DFT results

| compound | space group | method | remark | magnetization M [μB per atom] |
|---|---|---|---|---|
| Mn7F18 | R-3, #148 | r²SCAN+U+rVV10 | the magnetic order is undecided | 0.8 |
| orthorhombic PrCoO3 | - | PBE | 4f moments left out | 0.0 |
| TmPt2Al | Fm-3m, #225 | PBE | 4f moments left out | 0.0 |
| Zn4Si2O7(OH)2·H2O | Imm2, #44 | PBE | - | 0.0 |
| NiSb2 | Pnnm | r²SCAN+rVV10 | - | 0.0 |
| NbNiIr | Ama2, #40 | r²SCAN | - | 0.0 |
| RbNi4O8 | P2_1/m, #11 | r²SCAN+rVV10 | the magnetic order is undecided | 0.1 |
| NaSr2Cd6 | I4_1/amd, #141 | r²SCAN | - | 0.0 |
| CuMnF4 | Pmc2_1, #26 | r²SCAN+rVV10 | - | 0.0 |
| NaV2Br6 | Fdd2 | r²SCAN+U | - | 0.6 |
| NiBi2 | Pnma, #62 | r²SCAN+rVV10 | - | 0.0 |
| BiGeTaO6 | Pc, #7 | r²SCAN+rVV10 | - | 0.0 |